DFT results

At the r2SCAN meta-GGA level, neutral V_{Al} in Sr3Al2Ge4 (C2/m, #12) (Al-rich) shows a unrelaxed formation energy of 2.10 eV and a change of net moment of 0.0 μB.
According to r2SCAN with HSE06 band edges, O_{i} in stibiocolumbite (NbSbO4) (in the growth that favours it most) (remark: further charges may be stable) has a formation energy with Fermi level in mid gap of 1.91 eV.
According to r2SCAN+rVV10, a chemically disordered alloy of As2S1.875O1.125 (P21/c, #14) (remark: The cell didn't keep the structure that is given, since its atoms moved up to 1.7 Å from their sites and it was strained by 7%, so its values are those of a distorted form) has a mean lengths of the given structures bonds (As–S) of 2.27 Å and a mean lengths of the given structures bonds (As–O) of 1.81 Å.
According to r2SCAN+rVV10 with HSE06 band edges, V_{Se} in ordered Mg0.5Cd0.5Se (P3m1, #156) (site 1a at 0 0 0.63, in the growth that favours it most) has a formation energy with Fermi level at valence band top (charge +2) of -0.75 eV, a formation energy with Fermi level at valence band top (charge +1) of 0.77 eV, a formation energy with Fermi level at valence band top (charge 0) of 1.31 eV, a formation energy with Fermi level at valence band top (charge -1) of 4.07 eV and a formation energy with Fermi level at valence band top (charge -2) of 6.80 eV.
According to r2SCAN+rVV10 with HSE06 band edges, Br_{S} in Sb2AsS2 (C2/m, #12) (site 4i at 0.2 0 0.74, in the growth that favours it most) (remark: further charges may be stable) has a formation energy with Fermi level at valence band top (charge +1) of 0.19 eV and a formation energy with Fermi level at valence band top (charge 0) of 0.83 eV.
At the r2SCAN meta-GGA level, a neutral B vacancy in zinc-blende BP (F-43m) (B-rich) shows a formation energy of 4.35 eV.
According to r2SCAN with HSE06 band edges, N_{O} in Sr6SnO8 (Fm-3m, #225) (site 24e at 0.21 0 0) (remark: further charges may be stable) has a zero phonon line (hole capture at charge -1) of 2.63 eV, a relaxation energy (hole capture at charge -1) of 0.93 eV, a mean phonon energy (hole capture at charge -1) of 45 meV, a lower bound on the Huang Rhys factor (hole capture at charge -1) of 20.4, a classical barrier to nonradiative capture (hole capture at charge -1) of 0.77 eV and an emission peak if radiative (hole capture at charge -1) of 1.70 eV.
According to r2SCAN with HSE06 band edges, Co_{Al} in Al2CS (I-42d, #122) (in the growth that favours it most) has a formation energy with Fermi level in mid gap of 3.08 eV.
According to r2SCAN with HSE06 band edges, Ba vacancy in Ba3Sr4O7 (Immm) (site 4i at 0 0 0.15) (remark: further charges may be stable) has a transition level above valence band (-1/-2) of 0.87 eV and a transition level below conduction band (-1/-2) of 2.99 eV.
At the r2SCAN with HSE06 band edges level, As_{Al} in ordered AlAs0.5P0.5 (P-4m2, #115) shows a zero phonon line (hole capture at charge 0) of 1.17 eV, a relaxation energy (hole capture at charge 0) of 0.15 eV, a mean phonon energy (hole capture at charge 0) of 39 meV, a lower bound on the Huang Rhys factor (hole capture at charge 0) of 3.8, a classical barrier to nonradiative capture (hole capture at charge 0) of 1.73 eV and an emission peak if radiative (hole capture at charge 0) of 1.02 eV.
According to r2SCAN+rVV10, a (001)-oriented Ba3Al2As4 surface (Pnma, #62) (As termination above 2 Al) has an outer atoms move out from slab middle (As) of -0.01 Å.
At the r2SCAN+rVV10 level, a (0001)-oriented ordered MoTe0.5SeS0.5 surface (P3m1, #156) (Se termination above Mo, Se and S) shows a work function of 5.06 eV.